DFT results

compound	case	method	remark	solute segregation energy from its most stable site in bulk Cu to the most favourable segregation site (negative for exothermic segregation) [eV]
H solute at the Σ13(431)[-111] symmetric tilt grain boundary of fcc Cu	1.02 solute atoms per nm²	r²SCAN	this method missed its lab check	-0.20